HISS run on silicon dangling bond back-bonded to three carbon atoms near the interface of Al2O3 with the (0001) face of 4H-SiC, 0.8 Å into the 4H-SiC from interface 1, the Si face, (0001), of 4H-SiC against Al2O3, total charge 0, reaction: Si• + H2 → Si-H + H (remark: one path at one site in one model; the same calculation in HSE06 missed its lab check) finished: initial-state energy relative to the isolated neutral dangling bond and gas-phase H2 = 0.20 eV, energy of the transition state with respect to the neutral dangling bond plus free H2 = 0.75 eV, final-state energy relative to the isolated neutral dangling bond and gas-phase H2 = 0.65 eV, reaction energy for infinitely separated reactants and products = 0.56 eV
HISS run on Ga DB (As_2O back-bonded) near Al2O3/GaAs(001) with Ga termination, 0.8 Å into the GaAs from interface 1, the upper cation-terminated (001) face of GaAs against Al2O3, total charge 0, reaction: Ga• + H2 → Ga-H + H (remark: one path at one site in one model; the released atom ends up bonded, not free; not checked against measurements) finished: initial-state energy relative to the isolated neutral dangling bond and gas-phase H2 = 0.48 eV, energy of the transition state with respect to the neutral dangling bond plus free H2 = 1.27 eV, final-state energy relative to the isolated neutral dangling bond and gas-phase H2 = 0.22 eV, reaction energy for infinitely separated reactants and products = 1.29 eV